Calculated properties

Within r2SCAN+rVV10, cubic LuOCl [P2$_1$3, no. 198] is found to have a density of 7.43 g/cm³, an energy above competing phases of 120 meV/atom and a cohesive energy of 6.25 eV/atom.
Rb2WO4 [C2/m] was studied in PBE, where its density equals 4.60 g/cm³, its energy above competing phases equals -151 meV/atom and its cohesive energy equals 5.42 eV/atom.
Within r2SCAN+rVV10, rhombohedral Ni$_2$Se$_3$S [R$\bar{3}$, no. 148] (without spin polarization) is found to have a density of 6.47 g/cm³, a cohesive energy of 3.77 eV/atom and a states at Fermi level of 0.668 per eV per atom.
monoclinic NiCr$_2$S$_4$ [C2/m, no. 12] was studied in PBE, where its density equals 4.51 g/cm³, its energy above competing phases equals 37 meV/atom, its cohesive energy equals 4.21 eV/atom and its states at Fermi level equals 0.32 per eV per atom.
orthorhombic LiFeTiO$_4$ [Imma, no. 74] was studied in r2SCAN+rVV10, where its density equals 3.98 g/cm³, its energy above competing phases equals 58 meV/atom and its cohesive energy equals 5.80 eV/atom.
NaCuZnTe2 [I-4m2] was studied in r2SCAN, where its density equals 5.32 g/cm³, its energy above competing phases equals 96 meV/atom and its cohesive energy equals 2.70 eV/atom.
Within r2SCAN+rVV10, tetragonal Cs$_3$YBr$_6$ [P4$_2$/m, no. 84] is found to have a density of 4.25 g/cm³, an energy above competing phases of -24 meV/atom and a cohesive energy of 3.72 eV/atom.
Within r2SCAN+D4, tetragonal UOI [P4/nmm, no. 129] is found to have a density of 8.32 g/cm³.
Within r2SCAN, orthorhombic Ho$_3$Os [Pnma, no. 62] is found to have a density of 11.00 g/cm³ and a states at Fermi level of 0.59 per eV per atom.
Within r2SCAN+D4, orthorhombic SO$_2$ [Aea2, no. 41] is found to have a density of 2.03 g/cm³ and an energy above competing phases of -36 meV/atom. When SO2 (phase not stated) is measured, the density is 1.928 g/cm³ (82 K).
monoclinic (C$_2$H$_3$N)$_2$(Br$_2$) [C2/m, no. 12] was studied in r2SCAN+rVV10, where its density equals 2.15 g/cm³, its energy above competing phases equals 385 meV/atom and its cohesive energy equals 4.11 eV/atom.
LiPrW2O8 [P-1] was studied in HSE06, where its density equals 6.73 g/cm³ and its energy above competing phases equals 1 meV/atom.
tetragonal Zr$_2$Nb$_7$Ga [P4/mmm, no. 123] was studied in PBE, where its density equals 7.98 g/cm³, its energy above competing phases equals 39 meV/atom, its cohesive energy equals 6.50 eV/atom and its states at Fermi level equals 1.32 per eV per atom.
tetragonal Pd$_5$PtCu$_2$ [P4/nmm, no. 129] was studied in r2SCAN, where its density equals 12.51 g/cm³, its cohesive energy equals 4.32 eV/atom and its states at Fermi level equals 1.072 per eV per atom.
Within r2SCAN, RbK2ScF6 [Fm-3m] is found to have a density of 2.75 g/cm³, an energy above competing phases of 101 meV/atom and a cohesive energy of 4.63 eV/atom.
Within r2SCAN, orthorhombic CoIrB$_2$ [Pmc2$_1$, no. 26] is found to have a density of 12.70 g/cm³, an energy above competing phases of 103 meV/atom, a cohesive energy of 6.23 eV/atom and a states at Fermi level of 0.21 per eV per atom.